[AM05] CoGeV in P6_3/mmc, under biaxial strain of -0.8% in the (0001) plane: volume = 12.0 Å³/atom
[PET-OMat-S+D3(BJ) (machine-learned potential)] Li2ClI in I-42d: volume = 24.7 Å³/atom
[DFT-PBEsol] As4BePbSnZn in I-4: volume = 24.0 Å³/atom
[DFT-PBEsol] AgMgSn2Sr in F222: volume = 25.8 Å³/atom
[DFT-HSE06] KLiNaSe4V in I-4: volume = 27.7 Å³/atom
[PET-OMAD-S+D3(BJ) (machine-learned potential)] LiMgP in R-3m: volume = 17.1 Å³/atom
[DFT-PBEsol] Hg2SSe2Zn in P3m1: volume = 25.4 Å³/atom
[DFT-HSE06] Ag2La2O5 in C2/m, at 8 GPa: volume = 14.2 Å³/atom